Task: estimate the HSE06 result for Ga4AlBAs4Sb2 [Cm].
Answer: theoretical density 5.179 g/cc, ⟨d$_{NN}$⟩ 2.335 Å, lattice parameter a 6.969 Å, b-axis length 12.02 Å, unit-cell parameter c 6.968 Å and interaxial angle β in the conventional cell 109.1 degrees

Q: What does r2SCAN give for AlGaO$_{5}$Ti [Cmc2$_{1}$, No. 36]?
A: The theoretical density is 4.373 g/cc, the ⟨d$_{NN}$⟩ is 1.871 Å, the lattice parameter a is 3.621 Å, the b-axis length is 9.590 Å, the unit-cell parameter c is 9.821 Å and the avg. distance from Al to its 6 NNs is 1.920 Å.

Task: estimate the r2SCAN result for Ca4Pd3AuAl4Ge4 [R3m].
Answer: theoretical density 5.304 g/cc, ⟨d$_{NN}$⟩ 2.674 Å, lattice parameter a 8.572 Å, unit-cell parameter c 15.87 Å, avg. distance from Pd to its 6 NNs 2.581 Å and avg. distance from Au to its 6 NNs 2.675 Å

Q: What does r2SCAN give for Ag$_{7}$AuCa$_{2}$P$_{4}$ [Pm, No. 6]?
A: The theoretical density is 7.337 g/cc, the ⟨d$_{NN}$⟩ is 2.604 Å, the lattice parameter a is 7.882 Å, the b-axis length is 4.160 Å, the unit-cell parameter c is 7.979 Å and the interaxial angle β in the conventional cell is 90.37 degrees.

Task: estimate the HSE06 result for MoWOsTe4 [P-1].
Answer: theoretical density 9.081 g/cc, ⟨d$_{NN}$⟩ 2.667 Å, lattice parameter a 7.063 Å, b-axis length 7.103 Å, unit-cell parameter c 7.203 Å and avg. distance from Mo to its 9 NNs 2.736 Å

Q: What does r2SCAN give for Sc4CSeS2 [I4/mmm]?
A: The theoretical density is 4.025 g/cc, the ⟨d$_{NN}$⟩ is 2.441 Å, the lattice parameter a is 5.174 Å, the unit-cell parameter c is 10.32 Å, the avg. distance from S to its 6 NNs is 2.603 Å and the avg. distance from Se to its 6 NNs is 2.710 Å.

Q: What does r2SCAN give for B$_{5}$NbZr$_{5}$ [C2/m, No. 12]?
A: The theoretical density is 5.932 g/cc, the ⟨d$_{NN}$⟩ is 2.377 Å, the lattice parameter a is 10.88 Å, the b-axis length is 4.828 Å, the unit-cell parameter c is 6.759 Å and the interaxial angle β in the conventional cell is 108.0 degrees.

Q: What does HSE06 give for AuBaScSe$_{3}$ [P2$_{1}$/m, No. 11]?
A: The theoretical density is 6.622 g/cc, the ⟨d$_{NN}$⟩ is 2.753 Å, the lattice parameter a is 8.292 Å, the b-axis length is 4.115 Å, the unit-cell parameter c is 9.468 Å and the interaxial angle β in the conventional cell is 107.0 degrees.

Q: What does r2SCAN give for Ag$_{2}$Ca$_{2}$CuNi$_{7}$ [Pm, No. 6]?
A: The theoretical density is 7.661 g/cc, the ⟨d$_{NN}$⟩ is 2.573 Å, the lattice parameter a is 4.918 Å, the b-axis length is 4.894 Å, the unit-cell parameter c is 6.936 Å and the interaxial angle β in the conventional cell is 90.25 degrees.

Q: What does r2SCAN give for Al$_{4}$CaHg$_{4}$Mg$_{2}$Sr [C2/m, No. 12]?
A: The theoretical density is 6.653 g/cc, the ⟨d$_{NN}$⟩ is 2.829 Å, the lattice parameter a is 16.86 Å, the b-axis length is 4.578 Å, the unit-cell parameter c is 7.944 Å and the interaxial angle β in the conventional cell is 117.8 degrees.

Q: What does r2SCAN give for V4Co5RhPt2 [Cm]?
A: The theoretical density is 11.29 g/cc, the ⟨d$_{NN}$⟩ is 2.519 Å, the lattice parameter a is 7.339 Å, the b-axis length is 7.138 Å, the unit-cell parameter c is 5.860 Å and the interaxial angle β in the conventional cell is 108.2 degrees.

Q: What does r2SCAN give for Sr₄LiHgPd₈Sb₆ [I4̄2m, no. 121]?
A: The theoretical density is 7.791 g/cc, the ⟨d$_{NN}$⟩ is 2.808 Å, the lattice parameter a is 6.548 Å, the unit-cell parameter c is 21.27 Å, the avg. distance from Li to its 4 NNs is 2.616 Å and the avg. distance from Hg to its 4 NNs is 2.737 Å.